DFT results

1. β-Si3N4(0001) with 6.0 NH2 and 6.0 NH per nm², surface N atom (bonded to 2 H and Si, and to In of the adsorbate; donating an H bond to N; level with the adsorbate-free surface's top heavy atom; one of 2 alike) beside the adsorbed product of the step N-InMe2* + NH3 → N-InMe(NH2)* + CH4 (earlier: InMe3 binds at N-H and loses Me as CH4), coverage 0.67 per nm²: r2SCAN on r2SCAN+rVV10 geometries (remark: the product may have lower forms) initial-state Bader charge of N (no core hole) -1.59 e, final-state partial charge on N from Bader analysis, including the charge of the core hole -1.42 e, spread of initial-state N 1s binding-energy shifts over like sites (maximum minus minimum) 0.17 eV
2. alpha-GaN, F in an interstitial position neighboring P at the N position, in the q = +3 charge state: DFT (r2SCAN) q_Bader(N) for one atom 3.0 Å from the defect center -1.58 e, q_Bader(N) for one atom 3.3 Å from the defect center -1.59 e, q_Bader(N) for one atom 3.4 Å from the defect center -1.59 e, Ga Bader charge averaged over 2 atoms located 3.5 Å from the center of the defect 1.62 e, q_Bader(N) for one atom 3.6 Å from the defect center -1.60 e, q_Bader(N) for one atom 3.8 Å from the defect center -1.59 e
3. clean TiN(100) surface, N atom (in C2H6N; bonded to 2 C, and to Ti of the surface) of the adsorbed product of the step SiMe2(NMe2)2 → SiMe2(NMe2)* + NMe2*, 0.86 nm⁻² coverage: r2SCAN on r2SCAN+rVV10 geometries (remark: the product may have lower forms) initial-state Bader charge of N (no core hole) -1.22 e, final-state partial charge on N from Bader analysis, including the charge of the core hole -1.19 e, Bader electron gain ΔN of the adsorbate in response to core ionization (overestimates the transferred charge) 0.56
4. half-monolayer (2×1) phase of O in triply coordinated sites on Mo(110), N atom (bonded to 2 C and Zr, and to Mo of the surface; one of 3 alike) of intact adsorbed ZrCp(NMe2)3, 0.89 nm⁻² coverage: r2SCAN on r2SCAN+rVV10 geometries (remark: at best metastable, as a reacted form is lower) initial-state Bader charge of N (no core hole) -1.21 e, final-state partial charge on N from Bader analysis, including the charge of the core hole -1.18 e, Bader electron gain ΔN of the adsorbate in response to core ionization (overestimates the transferred charge) 0.56, spread of initial-state N 1s binding-energy shifts over like sites (maximum minus minimum) 0.21 eV